| Formula | Symmetry | Case | Functional | Result |
|---|---|---|---|---|
| A15 Ta3Au | Pm-3n | Mn substituting for Ta, 1 in 24 | r²SCAN | substitution energy -0.01 eV |
| tetragonal Ge2 Ru2 Yb1 | I4/mmm, #139 | (100) slab, film 6.3 angstroms in thickness | r²SCAN | mean distance to the nearest neighbour 2.551 Å; distance between the film's outermost nuclei 4.348 Å; shortest distance between two atoms 2.368 Å |
| monoclinic Al2 As3 Ga4 P3 | Pm, #6 | Pb-for-Al substitution (Pb_Al) (next to 2 As and 2 P), substitution level 1/4 | PET-OMat-S+D3(BJ) (machine-learned potential) | substitution energy 2.04 eV |
| orthorhombic Ca1 In1 N1 Sr1 | Cmcm, #63 | (001) slab, film 14.8 angstroms in thickness | PBEsol | density of states within about 0.2 eV of the Fermi level 0.395 states/eV per atom |